We ran HSE06-D3(BJ)//r2SCAN+rVV10 on the reaction O-Si(SiCl3)Cl2* + NH3 → O-Si(SiCl3)Cl(NH2)* + HCl (co-reactant's ligand exchange; following O-H* + Si2Cl6 → O-Si(SiCl3)Cl2* + HCl; the grafted Si is bonded to one O of the surface; SiCl3 = trichlorosilyl) on hydroxylated α-cristobalite SiO$_{2}$(101) with 4.9 single silanols per nm² (surface cell area 1.63 nm²) (remark: not checked against measurements) and found that its E$_{ads}$ of the unreacted molecule (negative = bound) is -0.91 eV, its overall reaction energy, from separated reactants to separated products is 0.18 eV, its ΔE$_{rxn}$ from the separated reactants to the adsorbed products, prior to desorption is -0.31 eV and its desorption energy of the gaseous product is 0.49 eV. We ran r2SCAN on HSE06 geometries on Sn on Ga's site next to a vacancy of Ga in InGaZnO4 (space group P2/m) (Ga and Zn ordered in rows, charge -1, spin 1/2, about C1 symmetry, nucleus: In with 6 O at 2.09 to 2.25 Å, 4.81 Å from the atom with the most spin) (remark: this charge is never the stable one) and found that its ¹¹⁵In nuclear quadrupole coupling constant is 186 MHz and its Voronoi spin population of the atom is 0.000 electrons.